DFT results

| Compound | Case | Theory | Remark | Result |
|---|---|---|---|---|
| amorphous In-Ga-Zn oxide (In:Ga:Zn = 10:1:1) | In atom (neighbours O at 2.11, 2.16, 2.18 and 2.22 Å; H at 1.76 Å; nearest metal In at 3.09 Å; 1.76 Å from the defect) at an O vacancy with one H 2.3 Å away (charge -1; as H on metal; the missing O was bonded to 3 In; the metals nearest to the vacant site are In at 1.5 Å, In at 1.9 Å, In at 2.3 Å, In at 3.1 Å and In at 3.5 Å) | r²SCAN ΔSCF | not checked against measurements; a learned potential made the glass; it may ionize in a larger cell; metals trap two of the electrons, and in HSE06 such forms are almost never as stable as charge +1; without the cell's charged background, about 0.2 eV higher per unit of positive charge | indium 3d core-level binding energy minus its mean value in the film without defects -0.17 eV |
| amorphous HfO2 on an amorphous InGa3Zn2O8 substrate | In atom (bonded to 4 O at 2.02 to 2.15 Å; 2.9 Å from the defect's centre; 2.5 Å into the amorphous InGa3Zn2O8 from the interface) at an O vacancy with added N (charge +4; spin moment 1 μB; at the interface) in a stack | HSE06 ΔSCF | atoms' shifts narrowly missed their lab check; one small model of the interface; the mean of any spin-split line; includes a wider rearrangement of the stack; atoms move off their sites | In 3d binding energy shift relative to the average inside the defect-free amorphous InGa3Zn2O8 0.74 eV |